optB88-vdW//rev-vdW-DF2 run on reaction MoH2Cp2* + H* → MoHCp2* + H2* on Si-terminated tetragonal MoSi2(112) precovered with 7.3 H per nm², simulation cell of 1.65 nm² in the surface plane (remark: the same calculation in rev-vdW-DF2 missed its lab check on clean surfaces' barriers; the clean surface's value is doubtful; the clean surface's cell may differ in width) finished: ΔEa,app (covered − clean), with gas-phase reference states = 0.31 eV
CCSD(T)//ωB97X-D3(BJ) run on metathesis reaction SiHCl3 + GeH4 → SiH2Cl2 + GeH3Cl in the gas phase (remark: not checked against measurements; its basis overbinds saddles with such heavy atoms, so the barrier is probably too low) finished: activation enthalpy at 298 K relative to the separated reactants on the singlet surface = 208.0 kJ/mol